Simulation summary

A neutral vacant strontium site (VSr) in SrH$_2$S$_2$ (P$\bar{3}$m1) (45-atom simulation cell) was studied in rVV10 (remark: doubtful: the moment doesn't fit the electron count, so bands are partly filled on this k-mesh), where its net spin moment of the cell equals 1.89 μB and its largest spin moment on one atom equals 0.053 μB.

Within HSE12s, a germanium-on-phosphorus substitution (GeP) (4-fold site) in CsCd$_4$P$_3$ (P4/mmm) (on 1 of 12 sublattice sites) (remark: doubtful) is found to have a net spin moment of the cell of 1 μB.

A lithium-on-copper substitution (LiCu) in SrCuF$_4$ (I4/mcm) (on 1 of 4 sublattice sites) was studied in DFT (PBEsol), where its net spin moment of the cell equals 2 μB and its largest spin moment on one atom equals 0.531 μB.

Within DFT (PBEsol), a lead-on-bismuth substitution (PbBi) in MnBiNbO$_5$ (P1) (on 1 of 4 sublattice sites) is found to have a net spin moment of the cell of 1 μB and a largest spin moment on one atom of 4.087 μB.